Calculated properties

HISS run on O vacancy close to the o-HfO2(100)/a-SiO2 heterointerface, 0.3 Å from interface 1 on the o-HfO2 side, site with 2 Hf and 1 Si neighbours (remark: one site in one model; the same calculation in HSE06 missed its lab check) finished: ε(+2/0) above the valence band of orthorhombic-phase HfO2 = 4.46 eV, ε(0/-1) above the valence band of orthorhombic-phase HfO2 = 5.74 eV, ε(-1/-2) above the valence band of orthorhombic-phase HfO2 = 5.87 eV
DFT-r2SCAN run on O vacancy close to the o-HfO2(100)/a-Al2O3 heterointerface, 0.1 Å deep in the a-Al2O3 layer measured from interface 2, bonded to 2 Al and 2 Hf (remark: one site in one model; a metastable level in HSE06; the same calculation in HSE06 missed its lab check) finished: ε(+1/0) above the valence band of orthorhombic-phase HfO2 = 3.39 eV